Relaxed structures from a DFT study of As on Ge's site next to Sb on Ge's site in GeO2 (P42/mnm)

They can include metastable forms, forms that only their symmetry keeps from distorting, and reference structures, such as a clean host or a free molecule. Many lattices were held, and may come from another functional. Learned potentials proposed many of the starting structures, and made any amorphous part.

A supercell with the defect (119 Ge, 240 O and 1 Sb atoms, charge +1), relaxed in r2SCAN:
360
Lattice="-13.2349 -4.4116 8.6103 -4.4116 13.2349 8.6103 -4.4116 13.2349 -8.6103" pbc="T T T"
O -5.273 14.098 -7.174
O -5.761 11.887 -5.741
Ge -4.413 13.231 -5.738
O -5.762 16.296 -5.738
O -3.558 7.97 -4.306
O -5.271 9.682 -4.309
Ge -6.62 11.03 -4.305
O -7.968 12.377 -4.304
O -5.268 14.094 -4.305
Ge -6.617 15.442 -4.294
O -7.965 16.791 -4.305
O -3.068 5.767 -2.874
O -5.758 7.475 -2.869
Ge -8.823 8.823 -2.87
Ge -4.42 8.832 -2.876
O -11.888 10.171 -2.869
O -7.473 10.172 -2.87
O -10.175 11.886 -2.869
O -5.76 11.886 -2.871
Ge -8.825 13.235 -2.869
Ge -4.412 13.234 -2.869
O -7.475 14.584 -2.867
O -10.172 16.297 -2.871
O -5.759 16.299 -2.864
Ge -8.824 17.647 -2.868
O -7.475 18.997 -2.868
O -5.261 5.27 -1.433
Ge -6.619 6.619 -1.435
Ge -2.244 6.656 -1.447
O -7.966 7.967 -1.435
O -3.565 7.976 -1.432
O -14.082 9.67 -1.431
O -9.68 9.68 -1.435
O -5.272 9.683 -1.438
Ge -11.028 11.027 -1.435
Ge -6.621 11.033 -1.435
O -12.386 12.376 -1.434
O -7.968 12.379 -1.435
O -9.681 14.092 -1.435
O -5.269 14.091 -1.435
Ge -11.027 15.442 -1.435
Ge -6.619 15.44 -1.432
O -7.967 16.79 -1.435
O -9.681 18.504 -1.435
Ge -6.62 19.855 -1.433
O -7.967 21.203 -1.435
O -1.385 3.027 0
O -5.758 3.06 0
Ge -8.822 4.411 0
Ge -4.417 4.406 0
O -3.04 5.748 0
O -7.472 5.76 0
O -14.584 7.477 0
O -10.173 7.475 0
O -5.758 7.475 0
Ge -13.219 8.807 0
Ge -8.823 8.823 0
Ge -4.428 8.839 0
O -16.311 10.194 0
O -11.889 10.172 0
O -7.473 10.172 0
O -14.607 11.899 0
O -10.176 11.887 0
O -5.76 11.885 0
Ge -13.23 13.24 0
Ge -8.824 13.235 0
Ge -4.412 13.235 0
O -11.889 14.586 0
O -7.476 14.583 0
O -10.173 16.298 0
O -5.761 16.297 0
Ge -8.823 17.647 0
Ge -13.224 17.657 0
O -11.884 18.998 0
O -7.475 18.996 0
O -10.172 20.71 0
Ge -8.824 22.059 0
O -5.267 0.858 1.437
Ge -6.619 2.204 1.435
O -7.965 3.556 1.435
O -3.549 3.552 1.436
O -14.091 5.269 1.434
O -9.679 5.267 1.435
O -5.261 5.27 1.433
Ge -15.439 6.616 1.435
Ge -11.025 6.614 1.435
Ge -6.619 6.619 1.435
Ge -2.244 6.656 1.446
O -16.788 7.974 1.433
O -12.375 7.963 1.438
O -7.966 7.967 1.435
O -3.565 7.976 1.431
O -14.082 9.67 1.431
O -9.68 9.68 1.435
O -5.272 9.683 1.438
Ge -15.402 10.991 1.446
Ge -11.028 11.027 1.435
Ge -6.621 11.033 1.435
O -12.386 12.376 1.433
O -7.968 12.379 1.435
O -14.098 14.094 1.437
O -9.681 14.092 1.435
O -5.269 14.091 1.435
Ge -11.027 15.442 1.435
Ge -6.619 15.44 1.432
O -12.379 16.79 1.437
O -7.967 16.79 1.435
O -14.092 18.501 1.437
O -9.681 18.504 1.435
Ge -11.027 19.856 1.435
Ge -6.62 19.855 1.433
O -12.378 21.202 1.435
O -7.967 21.203 1.434
O -9.681 22.916 1.434
Ge -11.031 24.262 1.436
Ge -2.241 2.171 1.458
O -16.769 12.357 1.507
Ge -15.406 15.475 1.458
Ge -4.422 -0.01 2.873
O -7.474 1.349 2.871
O -3.071 1.342 2.886
O -10.172 3.062 2.867
O -5.759 3.062 2.869
Ge -13.234 4.413 2.868
Ge -8.822 4.412 2.869
Ge -4.416 4.411 2.873
O -16.298 5.763 2.869
O -11.886 5.761 2.871
O -7.472 5.761 2.869
O -3.068 5.767 2.874
O -14.584 7.476 2.869
O -10.172 7.475 2.87
O -5.758 7.475 2.869
Ge -13.227 8.815 2.876
Ge -8.823 8.823 2.87
Ge -4.42 8.832 2.876
O -16.292 10.166 2.874
O -11.888 10.171 2.869
O -7.473 10.172 2.87
O -14.579 11.88 2.874
O -10.176 11.886 2.869
O -5.76 11.886 2.871
Ge -17.646 13.235 2.942
Ge -13.231 13.236 2.873
Ge -8.825 13.235 2.869
Ge -4.412 13.234 2.868
O -16.296 14.585 2.872
O -11.888 14.585 2.869
O -7.475 14.584 2.867
O -14.575 16.305 2.886
O -10.172 16.297 2.871
O -5.759 16.299 2.864
Ge -8.824 17.647 2.868
Ge -13.224 17.656 2.873
O -11.884 18.999 2.87
O -7.475 18.997 2.868
O -14.584 20.709 2.87
O -10.172 20.71 2.871
Ge -13.235 22.058 2.87
Ge -8.825 22.06 2.867
O -11.885 23.407 2.87
Ge -6.618 -2.208 4.306
O -7.966 -0.857 4.304
O -9.682 0.855 4.305
O -5.27 0.856 4.307
Ge -11.029 2.205 4.294
Ge -6.617 2.206 4.305
O -12.379 3.553 4.305
O -7.964 3.556 4.304
O -14.091 5.269 4.304
O -9.678 5.269 4.304
O -5.269 5.268 4.306
Ge -15.441 6.617 4.305
Ge -11.027 6.616 4.305
Ge -6.617 6.62 4.304
Ge -2.214 6.627 4.312
O -16.79 7.966 4.306
O -12.376 7.963 4.309
O -7.966 7.967 4.305
O -3.558 7.97 4.306
O -14.089 9.676 4.306
O -9.68 9.681 4.305
O -5.271 9.682 4.309
Ge -15.433 11.02 4.312
Ge -11.03 11.027 4.304
Ge -6.62 11.03 4.305
O -16.786 12.375 4.331
O -12.378 12.378 4.306
O -7.968 12.377 4.304
O -18.507 14.096 4.331
O -14.094 14.09 4.306
O -9.682 14.091 4.304
O -5.268 14.094 4.305
Ge -15.441 15.44 4.316
Ge -11.029 15.441 4.305
Ge -6.617 15.442 4.294
O -16.791 16.787 4.305
O -12.376 16.791 4.307
O -7.965 16.791 4.305
O -14.09 18.504 4.307
O -9.681 18.503 4.304
Ge -15.438 19.851 4.305
Ge -11.029 19.855 4.306
Ge -6.626 19.862 4.298
O -16.788 21.198 4.301
O -12.378 21.202 4.305
O -14.092 22.916 4.305
O -10.167 -1.355 5.736
Ge -13.235 0 5.668
Ge -8.819 0.001 5.737
O -7.476 1.35 5.741
O -11.884 1.35 5.737
O -14.59 3.069 5.736
O -10.164 3.071 5.724
Ge -13.233 4.415 5.737
Ge -8.812 4.422 5.737
O -16.298 5.759 5.741
O -11.885 5.76 5.741
O -7.472 5.764 5.74
O -14.583 7.472 5.741
O -10.172 7.474 5.74
O -5.76 7.475 5.74
Ge -13.233 8.822 5.743
Ge -8.823 8.824 5.74
Ge -4.413 8.825 5.743
O -16.297 10.171 5.742
O -11.887 10.171 5.74
O -7.474 10.173 5.74
O -14.583 11.885 5.742
O -10.175 11.883 5.74
O -5.761 11.887 5.741
Ge -13.234 13.235 5.742
Ge -8.834 13.225 5.737
Ge -4.413 13.231 5.737
O -16.298 14.583 5.746
O -11.886 14.584 5.739
O -7.483 14.577 5.724
O -18.997 16.299 5.742
O -14.583 16.297 5.743
O -10.17 16.296 5.741
O -5.762 16.296 5.737
Ge -17.646 17.648 5.742
Ge -13.234 17.647 5.741
Ge -8.827 17.646 5.737
O -16.298 18.996 5.74
O -11.884 18.996 5.741
O -18.995 20.711 5.741
O -14.584 20.71 5.74
Ge -17.638 22.05 5.734
Ge -17.647 13.235 5.765
O -12.358 -0.878 7.103
O -14.112 0.877 7.103
Ge -10.991 -2.244 7.164
O -9.687 0.859 7.174
Ge -10.994 2.24 7.152
O -12.375 3.549 7.174
O -7.967 3.555 7.174
O -14.093 5.261 7.177
O -9.68 5.266 7.174
Ge -15.442 6.619 7.175
Ge -11.027 6.619 7.175
Ge -6.615 6.621 7.175
O -16.79 7.966 7.176
O -12.378 7.965 7.176
O -7.966 7.967 7.175
O -14.091 9.679 7.176
O -9.68 9.681 7.175
O -5.269 9.681 7.176
Ge -15.439 11.026 7.177
Ge -11.032 11.026 7.175
Ge -6.619 11.028 7.175
O -16.788 12.377 7.182
O -12.377 12.378 7.175
O -7.966 12.38 7.174
O -18.505 14.094 7.183
O -14.092 14.091 7.176
O -9.678 14.092 7.174
O -5.273 14.097 7.174
Ge -15.439 15.442 7.178
Ge -11.031 15.439 7.175
Ge -6.652 15.406 7.152
O -16.79 16.79 7.175
O -12.377 16.79 7.176
O -7.961 16.787 7.174
O -18.503 18.504 7.176
O -14.091 18.502 7.176
Ge -15.437 19.849 7.175
Ge -19.851 19.851 7.175
O -16.786 21.197 7.172
Sb -13.235 0 8.61
O -11.85 1.384 8.61
O -14.571 3.039 8.61
O -10.162 3.072 8.61
Ge -13.229 4.417 8.61
O -16.298 5.758 8.61
O -11.884 5.759 8.61
O -14.583 7.471 8.61
O -10.172 7.473 8.61
Ge -13.234 8.823 8.61
Ge -8.823 8.824 8.61
O -16.298 10.172 8.61
O -11.886 10.171 8.61
O -7.474 10.173 8.61
O -14.584 11.885 8.61
O -10.175 11.884 8.61
O -5.762 11.888 8.61
Ge -17.647 13.235 8.61
Ge -13.235 13.234 8.61
Ge -8.834 13.225 8.61
Ge -4.418 13.23 8.61
O -16.297 14.584 8.61
O -11.885 14.584 8.61
O -7.485 14.575 8.61
O -18.996 16.299 8.61
O -14.582 16.298 8.61
Ge -17.646 17.646 8.61
O -20.71 18.999 8.61
O -16.298 18.997 8.61
O -12.375 3.549 10.047
O -14.093 5.261 10.044
Ge -15.442 6.619 10.045
Ge -11.027 6.619 10.046
O -16.79 7.966 10.045
O -12.378 7.965 10.044
O -14.091 9.679 10.045
O -9.68 9.681 10.045
Ge -15.438 11.026 10.043
Ge -11.032 11.026 10.045
O -16.788 12.377 10.038
O -12.377 12.378 10.045
O -7.966 12.38 10.047
O -18.505 14.094 10.038
O -14.092 14.091 10.045
Ge -15.439 15.442 10.042
O -16.79 16.79 10.045
O -14.112 0.877 10.117
O -14.59 3.069 11.485
Ge -13.234 4.415 11.483
O -16.298 5.758 11.48
O -11.885 5.759 11.479
O -14.583 7.472 11.48
Ge -13.233 8.822 11.477
O -16.297 10.171 11.478
O -11.887 10.171 11.481
O -14.583 11.885 11.478
O -10.175 11.883 11.48
Ge -17.647 13.235 11.455
Ge -13.234 13.235 11.479
O -16.298 14.583 11.475
O -18.997 16.299 11.478
O -14.091 5.269 12.917
Ge -15.441 6.617 12.915
O -16.79 7.966 12.914
O -14.089 9.676 12.915
Ge -15.432 11.02 12.908
O -16.786 12.375 12.889
O -18.507 14.096 12.89
O -16.292 10.166 14.346
O -16.298 5.763 14.351
O -16.788 7.974 15.787
